When an In atom (with a share of the trapped electrons; neighbours O at 2.15, 2.23 and 2.40 Å; nearest metal Zn at 2.63 Å; 3.1 Å from the defect) at interstitial H (charge -1; as a hydroxyl; nearest metals Zn at 2.4 Å, Zn at 2.5 Å, Zn at 2.6 Å, In at 3.1 Å and Ga at 3.3 Å) in underdense amorphous InGaZnO4 of density 5.24 g/cm³ is calculated with LAK on r²SCAN geometries (remark: such values missed their lab check, which had only other elements; a learned potential made the glass; metals trap two of the electrons, and in HSE06 such forms are almost never as stable as charge +1; includes a lasting rearrangement of the glass; the sign means little, as η is near 1), the quadrupole coupling C_Q of ¹¹⁵In is -348 MHz and the field-gradient asymmetry η is 0.93.